Computed values

CsKMgSnS4 in I222 by r2SCAN → harmonic average of the effective mass of holes over crystal directions 0.883 m_0, modulus of rigidity (Hill average) 13.62 GPa, polycrystalline Young's modulus (Hill) 34.62 GPa, Cs2MgSnS4–K2MgSnS4 mixing energy (I-42m endmembers as reference) 11.69 meV atom⁻¹, Poisson's ratio (Voigt–Reuss–Hill average) 0.271, vL (polycrystal) 3.629 km s⁻¹
Al1 Ga1 Li2 Se3 Te1 in P1 by r2SCAN → harmonic average of the effective mass of holes over crystal directions 0.533 m_0, Li2AlGaTe4–Li2AlGaSe4 mixing energy (Pc endmembers as reference) 10.01 meV atom⁻¹
ZnPSeS2 in C2/m by rVV10 → harmonic average of the effective mass of holes over crystal directions 0.655 m_0, modulus of rigidity (Hill average) 14.33 GPa, polycrystalline Young's modulus (Hill) 37.44 GPa, Poisson's ratio (Voigt–Reuss–Hill average) 0.306
InPO4 (indium phosphate) in I-4 by HSE06 (remark: doubtful) → harmonic average of the effective mass of holes over crystal directions 4.004 m_0
Br4 Nb1 O1 Tl1 in C2 by rVV10 → harmonic average of the effective mass of holes over crystal directions 0.575 m_0
Al4 As3 Sc1 Se3 in Pmm2 by PBEsol → harmonic average of the effective mass of holes over crystal directions 0.843 m_0, modulus of rigidity (Hill average) 14.65 GPa, polycrystalline Young's modulus (Hill) 39.40 GPa, Γ-point frequency of the computational cell's topmost phonon branch 410.8 1/cm, Al5As3Se3–Sc5As3Se3 mixing energy (Pmm2 endmembers as reference) 54.66 meV atom⁻¹, Poisson's ratio (Voigt–Reuss–Hill average) 0.344
Po2 S1 Se1 Zn4 in I-42m by r2SCAN → harmonic average of the effective mass of holes over crystal directions 0.136 m_0
F2 O6 P2 Ti1 in P-3m1, two-dimensional structure, 3L by r2SCAN+D3(BJ) → harmonic average of the effective mass of holes over crystal directions 1.300 m_0
YBi5Sc2O12 in P1 by PBEsol (remark: doubtful) → harmonic average of the effective mass of holes over crystal directions 1.161 m_0
Al2 Ga1 In3 Te6 in Cm by r2SCAN+D3(BJ) → harmonic average of the effective mass of holes over crystal directions 0.469 m_0, Ga2AlTe3–In2AlTe3 mixing energy (C2/m endmembers as reference) 9.090 meV atom⁻¹
Al3 Ga2 P1 Sb4 in Cm by r2SCAN → harmonic average of the effective mass of holes over crystal directions 0.163 m_0, Ga2Al3Sb5–Ga2Al3P5 mixing energy (Cm endmembers as reference) 38.64 meV atom⁻¹
Au4In3SbO8 in R-3m by r2SCAN → harmonic average of the effective mass of holes over crystal directions 1.581 m_0, AuInO2–AuSbO2 mixing energy (R-3m endmembers as reference) -16.53 meV atom⁻¹